Simulation summary

formula, system, functional, remark, result
gas-phase abstraction reaction of HfF₄ with GeH₃ to give HfF₃ and GeH₃F, -, r²SCAN-D4//ωB97X-D3(BJ), the same calculation in ωB97M-V missed its lab check on activation energies; the saddle lies below the separated products; strong spin-orbit coupling is left out, "ΔH‡ (298 K, doublet path, vs. separated reactants) 84.8 kJ/mol"
the gas-phase protolysis NbH3Cp2 + HI → NbH2Cp2I + H2, -, r²SCAN-D4//ωB97X-D3(BJ), the same calculation in ωB97M-V missed its lab check on activation energies, activation enthalpy ΔH‡ at 298 K for the singlet pathway from isolated reactants 38.2 kJ/mol
the gas-phase protolysis Rh(EtCp)(cod) + HCOOH → Rh(HCOO)(cod) + EtCpH, "EtCpH: 1-ethylcyclopentadiene, cod: 1,5-cyclooctadiene", PBE0-D3(BJ)//ωB97X-D3(BJ), "the same calculation in ωB97M-V missed its lab check on activation energies; part of the path wasn't followed, so the barrier may be higher", activation enthalpy ΔH‡ at 298 K for the singlet pathway from isolated reactants 92.4 kJ/mol
the gas-phase ligand exchange SiH2F2 + AlH3 → SiH3F + AlH2F, -, PW6B95-D3(BJ)//ωB97X-D3(BJ), not checked against measurements, activation enthalpy ΔH‡ at 298 K for the singlet pathway from isolated reactants -18.6 kJ/mol